SCAN gives an atomically thin sheet of GeC an IP of 5.03 eV.
DFT (PBE) predicts that the indium aluminum gallium oxide In2AlGaO6 in R3, rhombohedral has a formation energy per atom of -1.91 eV per atom.
DFT-LDA predicts that a neutral vacant Ge site in a sheet of GeSb2Te4 (calculated in a cell of 28 atoms) has a total magnetic moment per cell of 0.000 Bohr magnetons and a largest local spin magnetic moment μ_spin of 0.000 Bohr magnetons.
DFT (PBEsol) gives t-HfO2 (100) (8.9 Å thick) a mean NN distance of 2.042 Å, a height difference between the highest and lowest nuclei in the film of 7.246 Å and a closest atom–atom distance of 1.998 Å.
r2SCAN meta-GGA predicts that a neutral Sb vacancy (site 1 of 2) in In5P2AsSb2 in Cm (30-atom cell) has a mean radial displacement of the defect's first coordination shell (positive outward) of -0.338 Å and a maximum change in position of a host atom of 0.608 Å.
AM05 gives the (10-10) surface of MnFeTe2 in P-3m1 (7.0 Å film) an electronic density of states near the Fermi level (within about 0.2 eV) of 0.928 states/eV per atom, a DOS spin polarization near EF of -30.64 % and a largest local spin magnetic moment μ_spin of 3.496 Bohr magnetons.
PBE0 predicts that the scandium tantalum niobium oxide Sc2TaNbO8 in P2, monoclinic has a calculated largest Eg near the Fermi energy of 6.102 eV and a calculated energy separation between the highest filled and lowest empty states of 6.102 eV.
r2SCAN+D4 gives a N-on-O substitution in periclase (MgO) (1 out of 16) a total magnetic moment per cell of 1 Bohr magnetons and a largest local spin magnetic moment μ_spin of 0.576 Bohr magnetons.
DFT (PBE) predicts that PdSeS in P2_1/c, monoclinic (remark: doubtful: it includes the strain energy of another functional's geometry) has a formation energy per atom of -0.23 eV per atom.
optB88-vdW predicts that an atomically thin sheet of tungsten molybdenum selenide WMoSe4 in Pmma, orthorhombic (2-layer slab) has an IP of 5.18 eV.
EAM (force field) predicts that a (001)-oriented surface of Pt-Ag compound Pt3Ag2 in C2/m, monoclinic (13.5 Å thick) has a surface energy σ of 1.48 J m⁻².
PW91 predicts that the (11-20) surface of InGaPAs in R3m (4.1 Å film) has an IP of 5.29 eV.